We ran HSE06 on CsRb2GaF6 [P-1] (remark: doubtful: it includes the strain energy of another functional's geometry) and found that its E_mix (ref. Rb3GaF6 and Cs3GaF6, both P-1) is 16.84 meV/atom.